Simulation summary

Within DFT (r2SCAN), VPtSi [P63/mmc] is found to have a mass density of 10.61 g/cm³, an average nearest-neighbor distance ⟨dNN⟩ of 2.553 Å, a cell length a of 4.205 Å, a unit-cell edge length c of 5.604 Å and an average nearest-neighbor distance at the 7-coordinate Pt site of 2.642 Å.

Within hybrid DFT (HSE06), KNaS [P6₃/mmc, hexagonal] is found to have a mass density of 2.010 g/cm³, an average nearest-neighbor distance ⟨dNN⟩ of 2.942 Å, a cell length a of 4.708 Å and an average nearest-neighbor distance at the 3-coordinate Na site of 2.718 Å.

AlTaW₄ [Cmmm, orthorhombic] was studied in DFT (r2SCAN), where its mass density equals 16.19 g/cm³, its average nearest-neighbor distance ⟨dNN⟩ equals 2.705 Å, its cell length a equals 4.541 Å, its unit-cell parameter b equals 9.378 Å, its unit-cell edge length c equals 4.545 Å and its average nearest-neighbor distance at the 8-coordinate Al site equals 2.795 Å.

Within r2SCAN+D3(BJ), TaNbSSe₃ [P3m1, trigonal] is found to have a mass density of 6.969 g/cm³, an average nearest-neighbor distance ⟨dNN⟩ of 2.552 Å, a cell length a of 3.419 Å, a unit-cell edge length c of 12.78 Å and an average nearest-neighbor distance at the 6-coordinate Nb site of 2.589 Å.

Within DFT (r2SCAN), Mg₄ZnCd₃Al₄ [P-43m, cubic] is found to have a mass density of 3.901 g/cm³, an average nearest-neighbor distance ⟨dNN⟩ of 2.689 Å, a cell length a of 6.372 Å and an average nearest-neighbor distance at the 10-coordinate Al site of 3.016 Å.

Within DFT (r2SCAN), pyrite-type PtSb2 [Pa-3] (-1.5% biaxial strain in the (001) plane) is found to have a mass density of 10.84 g/cm³, an average nearest-neighbor distance ⟨dNN⟩ of 2.668 Å, a shortest Sb–X distance (X in the first shell) of 2.668 Å, a maximum distance from Sb to its first-shell neighbors of 2.790 Å and a relative change in the (001) interplanar spacing of 0.701 %. In the lab, unstrained PtSb2 (geversite, pyrite type, Pa-3) shows a density of 10.91 g/cm³.

Within DFT (r2SCAN), Ba₄TeO₃ [Pm-3m, cubic] is found to have a mass density of 5.227 g/cm³, an average nearest-neighbor distance ⟨dNN⟩ of 3.065 Å, a cell length a of 6.130 Å, a mean interatomic distance between oxygen and its 6 nearest neighbouring atoms of 3.065 Å and a mean interatomic distance between tellurium and its 6 nearest neighbouring atoms of 3.065 Å.

Mg₂GeSiAs₄ [I-42m, tetragonal] was studied in DFT (r2SCAN), where its mass density equals 3.892 g/cm³, its average nearest-neighbor distance ⟨dNN⟩ equals 2.443 Å, its cell length a equals 5.608 Å, its unit-cell edge length c equals 12.18 Å and its average nearest-neighbor distance at the 4-coordinate Mg site equals 2.572 Å.

Er₄Au₃Li [P4/mmm, tetragonal] was studied in DFT-PBEsol (remark: not the ground state), where its mass density equals 11.35 g/cm³, its average nearest-neighbor distance ⟨dNN⟩ equals 3.056 Å, its cell length a equals 3.579 Å, its unit-cell edge length c equals 14.47 Å and its average nearest-neighbor distance at the 14-coordinate Er site equals 3.318 Å.

Mg₅OSe₄ [I-4m2, tetragonal] was studied in hybrid DFT (HSE06), where its mass density equals 3.410 g/cm³, its average nearest-neighbor distance ⟨dNN⟩ equals 2.417 Å, its cell length a equals 4.098 Å, its unit-cell edge length c equals 26.29 Å and its mean radius of the first coordination shell around the magnesium site equals 2.441 Å.

Within DFT (r2SCAN), SrTlAlTeSe₃ [Aem2, orthorhombic] is found to have a mass density of 5.146 g/cm³, an average nearest-neighbor distance ⟨dNN⟩ of 2.609 Å, a cell length a of 6.842 Å, a unit-cell parameter b of 11.33 Å, a unit-cell edge length c of 11.38 Å and an average nearest-neighbor distance at the 4-coordinate Tl site of 2.748 Å.

Ba₂CaSeO₆ [Fm-3m, cubic] was studied in hybrid DFT (HSE06), where its mass density equals 5.935 g/cm³, its average nearest-neighbor distance ⟨dNN⟩ equals 2.071 Å, its cell length a equals 8.184 Å, its mean interatomic distance between barium and its 6 nearest neighbouring atoms equals 2.904 Å and its mean interatomic distance between calcium and its 6 nearest neighbouring atoms equals 2.290 Å.